DFT results

| Compound | Case | Theory | Result |
|---|---|---|---|
| gaseous RuBr(CO)2 | name: bromodicarbonylruthenium | ωB97X-D3(BJ) | Ru Hirshfeld charge 0.38 e; Br Hirshfeld charge -0.30 e; minimum Hirshfeld charge on a single CO ligand -0.05 e; max. signed Hirshfeld charge on one CO ligand -0.03 e; Hirshfeld spin density on Ru 0.99; Hirshfeld spin density on Br 0.01 |
| gaseous RuI(CO)⁺ | triplet, cation of: carbonyliodoruthenium | ωB97X-D3(BJ) | Ru Hirshfeld charge 0.69 e; I Hirshfeld charge 0.18 e; charge on the carbonyl ligand from Hirshfeld population analysis 0.12 e; Hirshfeld spin density on Ru 1.74; Hirshfeld spin density on I 0.28; Hirshfeld spin population of the CO ligand -0.02 |